First-principles data

gas-phase ion-pair formation e⁻ + InMe(nPr) → In(nPr)⁺ + CH3⁻ + e⁻
functional: CCSD(T)//ωB97X-D3(BJ)
remark: not checked against measurements
thermochemical threshold at 0 K: 7.99 eV